Calculated properties

[ωB97M-V/C-PCM//B3LYP-D4] aqueous-phase oxidation of Si(OH)3-SiH3 (a model cluster for silicon) by HO2⁻ at the Si-Si bond, microsolvated by 6 additional H2O, c(etchant) = 1 mol/L, oxidation in multiple steps (remark: this method missed its lab check; the change with temperature is unreliable): log10(k_Eyring/s⁻¹) per bond at 80 °C with 1 mol/L etchant = 6.7
[LC-ωPBE-D3(BJ)/SMD//B3LYP-D4] the aqueous cleavage of the In-As bond of InCl2(H2O)-AsH2 (a cluster model of InAs) by acid hydrolysis with H3O⁺, 3 further explicit waters, etchant at 1 mol/L, hydrolysis (remark: this method missed its lab check; the change with temperature is unreliable; the metal has fewer neighbors than in many solids, so may react far more easily than its film; the metal may hold too few waters; ωB97M-V's barriers on metals are below measured ones): log10(k_Eyring/s⁻¹) per bond at 80 °C with 1 mol/L etchant = 2.2, log10(k_Eyring/s⁻¹) per bond at 160 °C with 1 mol/L etchant = 2.3